Calculated properties

In2STe2(100) surface (space group Imm2), film thickness 8.7 Å
functional: r2SCAN+D4
EA: 3.95 eV

InHBr (space group C2/m), (001) surface, 13.4 Å film
functional: DFT-HSE06
EA: 2.63 eV

BaMo2F8(010) surface (space group Immm), film thickness 4.2 Å
functional: WC
remark: not the ground state
EA: 3.70 eV

WMoSSe3 (space group P21/m), atomically thin sheet, thickness 1 layer
functional: HSE06+D3
remark: doubtful
EA: 3.73 eV

Ge3S2I2 (space group C2/m), atomically thin sheet, thickness 1 layer
functional: DFT-HSE06
EA: 3.95 eV

ZnSeF(100) surface (space group C2), film thickness 17.0 Å
functional: MVS
EA: 4.21 eV

CsC(010) surface (space group Pnma), film thickness 7.4 Å
functional: vdW-DF2
remark: doubtful: the cells may differ in a second way, such as a distortion that only some of them made, so their differences needn't come from the stated change
EA: 1.73 eV

SnPtO4, atomically thin sheet
functional: r2SCAN+D3(BJ)-ATM
EA: 5.17 eV

BTO(110) surface (space group C2/c), film thickness 15.1 Å
functional: DFT-PBEsol
EA: 2.03 eV
observed: BaTiO3 (P4mm): electron affinity = 3.82 eV

Cd3Zn2S3Te2(010) surface (space group Cm), film thickness 6.3 Å
functional: HISS
EA: 3.40 eV

SrAu2SnSe4(010) surface (space group I222), film thickness 19.7 Å
functional: DFT-r2SCAN
EA: 4.17 eV

KScSe2(11-20) surface (space group R-3m), film thickness 7.9 Å
functional: DFT-PBEsol
EA: 2.87 eV

strontium orthosilicate(010) surface (space group Fddd), film thickness 7.6 Å
functional: vdW-DF-cx
EA: 2.40 eV

Sr2MgBi2(110) surface (space group Cmc21), film thickness 4.7 Å
functional: r2SCAN+D3(BJ)-ATM
EA: 2.55 eV

FrLi2As, slab model of the (010) surface, thickness ≈ 14 Å, indices referred to the ordered cell, Na substituted for the outermost Li
functional: DFT-PBEsol
EA: 1.78 eV

KTcO3(001) surface (space group P21/m), film thickness 19.6 Å
functional: DFT-PBEsol
EA: 2.66 eV